Simulation summary

Calculations on a neutral vacant O site in Si5O(AsO4)6 (R-3, rhombohedral) with r2SCAN meta-GGA yield a change of the net moment by a vacancy of 0.00 μB.
Calculations on Sc2HfIr2Au2 (I4/mmm, tetragonal) with r2SCAN meta-GGA yield a volume of 17.6 Å³ per atom.
Calculations on Lu15MgTi7VO40 (P1, triclinic) with r2SCANh yield a formation energy of -3.57 eV per atom.
Calculations on Zr3Ta2Ga3C(0001) (P63/mcm, hexagonal) with r2SCAN meta-GGA yield a work function of 3.63 eV.
With r2SCAN meta-GGA, we obtain for Rb2Mg3Mo6O16 (P63/mmc, hexagonal) (remark: with most of the surface rearranged) an elongation of the equilibrium shape of 1, a flatness of the equilibrium shape of 2.79, a share of the equilibrium shape on its main form of face of 59 %, a mean surface energy of the equilibrium shape of 0.74 J/m², a formation energy of a 5 nm particle of -2.204 eV per atom and a sphericity of the equilibrium shape of 0.76.
Calculations on Ag16Cd7Mn2Sn7Te24S6I2 (Cm, monoclinic) with HSE06 hybrid DFT yield a calculated band gap of 0.54 eV.
With G0W0@r2SCAN, we obtain for Ga3IO8 (Cmmm, orthorhombic) a calculated band gap by G0W0 of 2.37 eV.
With r2SCAN meta-GGA, we obtain for Na2Ho3Ir4Ge10 (P4/mbm, tetragonal) a bulk modulus of 107 GPa.
Calculations on AsP3 (P21/m, monoclinic) with r2SCAN+rVV10 yield a bulk modulus of 34 GPa.
With r2SCAN, against HSE06's band edges, we obtain for Ca on La's site in La2SnO5 (Pnma) a dopant acceptor level above the valence-band top of 1.27 eV and a defect's deepest level, from the nearer band edge of 1.27 eV.
With r2SCAN+U, we obtain for MnHfO3 (R-3, rhombohedral) a density of 7.66 g/cm³ and an energy above competing phases of 31 meV/atom.
With r2SCAN meta-GGA, we obtain for U3Rh4P4 (Immm) a formation energy of -1.08 eV per atom.
Calculations on ZnMn3TeO10 (P42nm, tetragonal) with r2SCAN+U yield a largest atomic moment of 2.60 μB, a magnetisation of 0.00 T and a lead of parallel spins over the best other order of -30.5 meV per magnetic atom.
Calculations on Cr2Ta2S7 (P3, trigonal) with r2SCAN meta-GGA yield a volume of 19.0 Å³ per atom.
With r2SCAN+rVV10, we obtain for CuAlSi2N4(101) (I-4, tetragonal) (remark: may be polar) a surface energy of 2.79 J/m².
With GGA-PBEsol, we obtain for CaLa2O2 (I4/mmm) (remark: the magnetic order is undecided) a largest atomic moment of 0.21 μB, a magnetisation of 0.00 T, a size of the spin polarisation at Fermi level of 0.00 % and a lead of parallel spins over the best other order of 0.0 meV per magnetic atom.
Calculations on Ca4Y4Mn3SnNb4O24 (P1, triclinic) with r2SCAN meta-GGA yield a largest atomic moment of 4.15 μB, a magnetisation of 0.00 T and a lead of parallel spins over the best other order of -7 meV per magnetic atom.
Calculations on Nb4O9(O2) (P1) with r2SCAN meta-GGA yield a hole self-trapping energy of 0.78 eV and a depth of the self-trapped hole's level of 1.93 eV.
With GGA-PBEsol, we obtain for CaTa4C5 (R-3m, rhombohedral) a shear modulus of 184 GPa and a Young's modulus of 446 GPa.
Calculations on PbBi22TcAs8Se24 (P1, triclinic) with r2SCAN+rVV10 yield a density of 7.42 g/cm³ and a cohesive energy of 3.03 eV/atom.
Calculations on Ca3PbSe3S (Pm-3m, cubic) with r2SCAN+rVV10 yield a net magnetic moment of 0.00 μB per atom.
Calculations on Gd8Fe7O24 (P-1, triclinic) with HSE06 hybrid DFT yield a calculated band gap of 1.75 eV.
Calculations on FeCo2Ni (F-43m, cubic) with r2SCAN meta-GGA yield a density of 8.64 g/cm³, an energy above competing phases of 133 meV/atom, a cohesive energy of 4.68 eV/atom and a states at Fermi level of 1.45 per eV per atom.
With r2SCAN meta-GGA, we obtain for Nb9C6Sb2 (Cm, monoclinic) a net magnetic moment of 0.00 μB per atom.
Calculations on CaMnO2 (R-3m, rhombohedral) (ion: H, by: interstitial, directions: 1) with r2SCAN+U (on a learned potential's structures, which DFT didn't relax again where its forces were small, with any size correction from that potential's own relaxations) yield a migration barrier for interstitial H along the easiest path of 0.48 eV.
With optB86b-vdW, we obtain for Rb2Li4O3 (I4/mmm) a volume of 13.0 Å³ per atom.
With HSE06 hybrid DFT, we obtain for Na2Zn3Sn2S8 (P-4, tetragonal) a calculated least direct gap of 2.56 eV and a calculated band gap with spin-orbit coupling of 2.53 eV.
With HSE06+D3, we obtain for BaZrSb2 (I-42d, tetragonal) a calculated least direct gap of 0.22 eV, a density of 5.64 g/cm³ and an energy above competing phases of 488 meV/atom.
Calculations on Mg4As2Te (I-4m2, tetragonal) with HSE06 hybrid DFT yield a calculated band gap of 2.08 eV.
Calculations on Sc3Hf3Pd2Al4 (F-43m, cubic) with r2SCAN meta-GGA yield a bulk modulus of 113 GPa.
Calculations on Li3Zr2Ir4Te12 (Pm, monoclinic) with r2SCAN+rVV10 yield a density of 8.07 g/cm³, an energy above competing phases of 43 meV/atom, a cohesive energy of 4.36 eV/atom and a states at Fermi level of 0.28 per eV per atom.
Calculations on Sr2Si3O8(102) (P21/c, monoclinic) with r2SCAN meta-GGA yield an ionization potential of 4.15 eV.